detailed balance with unit sticking on r²SCAN+rVV10//rev-vdW-DF2 predicts that Al(C₂H₅)₂(CH₃) adspecies on the Al termination of Al₃Ta(110) (remark: the same calculation in rev-vdW-DF2 missed its lab check on binding energies) has a log10(kd/s⁻¹) for desorption at 200 °C of 4.0, a log10(kd/s⁻¹) for desorption at 300 °C of 6.7 and a log10(kd/s⁻¹) for desorption at 400 °C of 8.5.

r2SCAN meta-GGA gives an O atom (bonded to 1 In and 2 Ga; 3.53 Å from the defect) at an O vacancy holding one H (charge -1; as H on metal; the missing O was bonded to 2 Ga and 1 Zn; nearest metals Zn at 1.5 Å, Ga at 1.7 Å, Ga at 2.1 Å, In at 3.3 Å and In at 3.8 Å) in amorphous InGaZnO₄ with a low mass density of 5.24 g cm⁻³ (remark: not checked against measurements; a learned potential made the glass; metals trap two of the electrons, and in HSE06 such forms are almost never as stable as charge +1; without the cell's charged background, about 0.2 eV higher per unit of positive charge; with the core hole its sign may differ) an O 1s binding energy shift without final-state effects, relative to the O average in the defect-free film of 0.29 eV and an initial-state contribution to the O 1s binding energy shift, referenced to the same atom with no defect present of 0.06 eV.

rev-vdW-DF2//r²SCAN+rVV10 gives HF adsorbed on unpassivated 4H-SiC(112̄0) (coverage 0.93 per nm², reacted: split into F (on Si) and H (on C), 1 F-H bond opened) (remark: the same calculation in r2SCAN+rVV10 missed its lab check) a reactive adsorption energy E_ads vs. gas-phase adsorbate (more negative = stronger binding) of -3.67 eV.

DFT (PBEsol) predicts that Si-site Co (Co_Si) in MoSi₂ (moly disilicide) (#139) (remark: not checked against measurements) has a formation energy relative to the most stable Co site in the extreme Mo-rich limit, where a native defect has zero formation energy of 0.00 eV, a formation energy relative to the most stable Co site in the extreme Si-rich limit, where a native defect has zero formation energy of 5.33 eV and a ΔEf relative to the most stable Co site (midpoint chemical potentials) of 1.01 eV.

ωB97M-V//ωB97X-D3(BJ) predicts that anion dissociation (MnCl(CO)⁻ → Mn(CO)⁻ + Cl, gas phase) (remark: not checked against measurements; spin-contaminated; the ion may have a lower form) has an E_diss at 0 K of 4.86 eV.

HSE06 on r²SCAN geometries predicts that a Zn atom (bonded to 4 O at 1.93 to 2.12 Å) in amorphous In-Zn-O with In:Zn = 1:3 (defect-free, melt-quenched sample 2) (remark: such values missed their lab check; a learned potential made the glass) has an electric quadrupole interaction constant C_Q(⁶⁷Zn) of 25.7 MHz.

r²SCAN+rVV10 gives the reaction F(g) → F(surface) on clean GaN(101̄0) surface after uptake of 6.1 F atoms/nm² (0.99 nm² surface cell) (remark: not checked against measurements; a rebuilt layer, which a real surface needn't reach) a mean differential reaction energy over the range from zero to this coverage of -4.19 eV.

HSE06 on r²SCAN geometries gives an O atom (bonded to 1 In, 1 Ga and 2 Zn; to 1 Ga and 2 Zn without the defect; 3.04 Å from the defect) at an O vacancy (charge 0; the missing O was bonded to 1 In and 2 Zn; nearest metals Zn at 1.6 Å, Zn at 1.7 Å, In at 1.9 Å, Zn at 3.0 Å and Zn at 3.0 Å) in amorphous oxide with a metal composition of In:Ga:Zn = 1:3:6 (remark: such values missed their lab check; a learned potential made the glass) a ¹⁷O quadrupole coupling C_Q (eQV_zz/h) of -2.49 MHz.

optB88-vdW//rev-vdW-DF2 predicts that the reaction 1/2 Ru(s) + RuOF4(g) → 1/2 RuO2(s) + RuF4(g) (remark: this method missed its lab check, putting depositions too far uphill) has a ZPE-uncorrected reaction energy (electronic energies only) of -0.16 eV, a free energy of reaction, ΔGr, at 200 °C and a partial pressure of 1 bar for each gas of -0.26 eV, a free energy of reaction, ΔGr, at 300 °C and a partial pressure of 1 bar for each gas of -0.28 eV and a free energy of reaction, ΔGr, at 400 °C and a partial pressure of 1 bar for each gas of -0.30 eV.

r²SCAN+rVV10 predicts that a single O adatom on Co(0001) (remark: this method missed its lab check on barriers) has a ΔE_hop, easy direction of 0.306 eV.

harmonic transition-state theory on optB88-vdW//rev-vdW-DF2 predicts that the reaction Mo((CH3)3CN)2(N(CH3)2)2* → Mo((CH3)3CN)2(CH3NCH2)(N(CH3)2)* + H* on Mo(110) precovered with 9.1 O per nm² (surface cell area 1.75 nm²) (remark: the same calculation in rev-vdW-DF2 missed its lab check on clean surfaces' barriers; the barrier may be too high, as the path starts above the reactants' lowest state; the layer rearranges into a higher form than its reference, and a lower one may exist; may be too fast, as any rise to the separated fragments isn't counted) has a log10 of the probability of reaction per impinging gas molecule at 300 °C, provided the layer does not block it of 0.0.

r²SCAN on r²SCAN+rVV10 geometries gives a surface Hf atom (bonded to 6 O, and to Cl of the adsorbate; 1.1 Å below the adsorbate-free surface's top heavy atom) beside reacted SiMe3Cl (split into C3H9Si (on O) and Cl (on Hf)) on hydroxylated (001) face of monoclinic-phase HfO₂ bearing 7.6 bridging OH groups per square nanometer (0.95 nm⁻² coverage) (remark: other products may be lower) a ground-state q_Bader(Hf) of 2.63 e and a q_Bader(Hf) with the core hole (hole charge included) of 2.76 e.

ωB97X-D3(BJ) gives the homogeneous gas reaction in which Pt(CH₂CHCH₂)₂ and AlCl₃ swap ligands to yield Pt(CH₂CHCH₂)Cl and Al(CH₂CHCH₂)Cl₂ a TS entropy at 298 K and 1 bar relative to separated reactants (singlet pathway, step 1 of 2) of -173.6 J/(mol K) and a ZPE(TS) − ΣZPE(separated reactants) for step 1 of 2 on the singlet path of 4.1 kJ mol⁻¹.

transition-state theory on ωB97M-V//r²SCAN+rVV10 gives the reaction N-H* + Ru(dmbd)(CO)3 → N-Ru(CO)3(dmbd·H)* (Ru(dmbd)(CO)3 = tricarbonyl(2,3-dimethylbutadiene)ruthenium) on amorphous Si3N4 with 4.3 NH2 and 4.3 NH per nm² (1.16 nm² cell, gas at 10 Pa) (remark: r2SCAN+rVV10 missed its lab check on sticking probabilities; a lower path may exist; its edge-sharing tetrahedra may be unusually reactive; one patch of a glass that a learned potential made; the slab has a lower form; with estimated vibrations) a log k (base 10, k in s⁻¹) for the surface reaction from the adsorbed state at 250 °C of -5.4.

r²SCAN ΔSCF gives an In atom (with a share of the trapped electrons; neighbours O at 2.17, 2.19 and 2.24 Å; nearest metal Zn at 3.09 Å; 2.58 Å from the defect) at interstitial H (charge -1; as a hydroxyl; nearest metals Ga at 2.4 Å, In at 2.6 Å, In at 2.7 Å, Zn at 3.3 Å and In at 3.6 Å) in amorphous In-Ga-Zn oxide (In:Ga:Zn = 3:1:2) (remark: not checked against measurements; a learned potential made the glass; it may ionize in a larger cell; metals trap two of the electrons, and in HSE06 such forms are almost never as stable as charge +1; without the cell's charged background, about 0.2 eV higher per unit of positive charge) a XPS chemical shift ΔEb of the In 3d level relative to its mean in the defect-free film of -1.15 eV.

transition-state theory on rev-vdW-DF2//r²SCAN+rVV10 predicts that the reaction O-H* + SiH4 → O-SiH3* + H2 on amorphous Si₂N₂O substrate exposing 1.7 NH₂, 3.4 OH and 3.4 NH sites per square nanometer (1.18 nm² supercell, gas pressure 10 Pa) (remark: this method missed its lab check on sticking probabilities; its edge-sharing tetrahedra may be unusually reactive; one patch of a glass that a learned potential made; the slab has a lower form) has a log10 of net reaction events per site per second at 150 °C, disregarding competing reactions of -11.1, a log10 of net reaction events per site per second at 250 °C, disregarding competing reactions of -8.7, a log10 of net reaction events per site per second at 350 °C, disregarding competing reactions of -7.0 and a log10 of net reaction events per site per second at 450 °C, disregarding competing reactions of -5.8.

DFT-LDA gives lutetium-doped tetragonal Hf₀.₅Zr₀.₅O₂ (space group P42/nmc) with Lu on 6.25% of its cation sites and compensating vacancies on 1.56% of its O sites (εxx = εyy = 0% referred to the polar phase's (111) plane, this phase's own lowest-energy orientation, one SQS realization, Hf₁₅Zr₁₅Lu₂O₆₃) (remark: not checked against measurements) a calculated Eg (counting any defect levels) of 3.9 eV.

r²SCAN on r²SCAN+rVV10 geometries predicts that a free-standing (001) slab of polar orthorhombic (Pca21) Hf₀.₅Zr₀.₅O₂ with 6 cation layers (polar axis along c, alternating Hf/Zr layers, uptake of 1 HCl per 26 Å² on each face, face polarity labels taken from the as-cut slab) (remark: not checked against measurements; the film left that phase as it relaxed, and what it became depends on the search; sensitive to the arrangement of H) has a vacuum level on the side the polarization points toward minus that on the opposite side of 0.00 eV.

r2SCAN meta-GGA gives a F interstitial defect (Fᵢ) in α-quartz silicon(IV) oxide (#154) (most stable configuration of each charge state) (remark: not checked against measurements) a P_min (q = -1, EF at VBM), lowest principal value of the elastic dipole tensor Pij (P > 0 for expansion) of -0.6 eV, an intermediate principal value of the elastic dipole tensor (positive = expansive) for charge state -1, Fermi level at the VBM of 6.9 eV and a P1 in the -1 charge state for EF = Ev (elastic dipole principal values ordered P1 ≥ P2 ≥ P3, positive for dilatation of the crystal) of 9.6 eV.

r2SCAN meta-GGA predicts that a vacancy of O in hexagonal La2O3 (P-3m1) (on the O site with 6 La neighbours at a mean 2.73 Å, net spin 0 μB at charge +2 and 1 μB at charge +1, in a metastable form at charge +2) (remark: such values missed their lab check) has a reorganization energy in charge state +2, from the optimized geometry of charge state +1 of 0.80 eV, a Huang–Rhys factor in charge state +2, starting from the geometry of charge state +1 of 35, an accepting-mode phonon energy ħΩ for charge state +2, along the +2/+1 configuration coordinate of 16 meV, a reorganization energy in charge state +1, from the optimized geometry of charge state +2 of 0.94 eV, a Huang–Rhys factor in charge state +1, starting from the geometry of charge state +2 of 37 and an accepting-mode phonon energy ħΩ for charge state +1, along the +2/+1 configuration coordinate of 20 meV.

RPBE ΔSCF on r²SCAN+rVV10 geometries predicts that a Cl atom (bonded to Si; one of 3 alike) of intact adsorbed SiCl4 on Ir(111)-(2×2) with 0.25 ML of O in fcc sites (0.98 nm⁻² coverage) (remark: its lab check passed, but had no case like this; at best metastable, as a reacted form is lower) has a BE(Cl 2p3/2) relative to the Fermi edge with single-line experimental calibration of 200.12 eV.

DFT (PBEsol) gives Ti5/Ta(110) (no reaction with the surface) (remark: the same calculation in r2SCAN+rVV10 missed its lab check) an energy of the heaped or upright form less the flat-lying form of 1.53 eV.

ωB97M-V//r²SCAN+rVV10 gives the reaction [C5H7O2]* + Ru(tmm)(CO)3 → [C5H7O2]Ru(tmm)(CO)2* + CO (Ru(tmm)(CO)3 = tricarbonyl(trimethylenemethane)ruthenium) at a full inhibitor layer of acetylacetone (enol) (bound by Hacac + OH* → C5H7O2* + H2O; 3.0 per nm²), less one molecule per cell, on hydroxylated monoclinic ZrO₂(1̄11) facet bearing 4.5 bridging OH groups per square nanometer (1.33 nm² supercell) (remark: not checked against measurements; the reference layer relaxed to a lower form) a reaction energy from the separated reactants to the adsorbed products of 1.06 eV and an overall reaction energy, separated reactants to separated products of 0.86 eV.

RPBE ΔSCF on r²SCAN+rVV10 geometries gives a C atom (bonded to 2 F, and to 2 Si of the surface) of intact adsorbed CF2 on clean NiSi(010) surface (indexed in Pnma with b as the shortest axis) (0.89 nm⁻² coverage) (remark: not checked against measurements; the thin slab distorts; the surface is metastable, as it has a lower form; at best metastable, as a reacted form is lower; a bond of the surface opens) a C 1s binding energy shift relative to C bonded to 2 F in gas-phase CF₂, with the work function of the adsorbate-free surface added of -6.46 eV.